DFT (r2SCAN) gives B2 AuMg (space group Pm-3m, #221) (remark: not checked against measurements) a share of the projected density of states at the Fermi level (Mg s orbitals) of 21 %, a share of the projected density of states at the Fermi level (Mg p orbitals) of 21 %, a share of the projected density of states at the Fermi level (Au s orbitals) of 19 %, a share of the projected density of states at the Fermi level (Au p orbitals) of 29 % and a share of the projected density of states at the Fermi level (Au d orbitals) of 10 %.